First-principles data

Q: What does r²SCAN give for Pr2Al2Ge in Immm?
A: The density is 5.57 g/cm³, the energy above competing phases is 242 meV/atom and the states at Fermi level is 0.50 per eV per atom.

Task: estimate the r2SCAN+rVV10 result for Ag8 S8 Sn3 Te4 V1 in No. 42.
Answer: volume 26.1 Å³ per atom

Q: What does r²SCAN give for Ga2 Nb5 Sn1 in No. 69?
A: The shear modulus is 81 GPa and the Young's modulus is 209 GPa.

Q: What does AMSET in r2SCAN with spin-orbit coupling give for HfTiO4 in P-1 (temperature: 300, carriers: electrons, doping: 19)?
A: The mobility of electrons at 300 K by AMSET is 3 cm²/(V s), the Seebeck coefficient with 10¹⁹ electrons per cm³ at 300 K by AMSET is -543 μV/K and the peak power factor with electrons at 300 K by AMSET is 12.0 μW/(cm K²).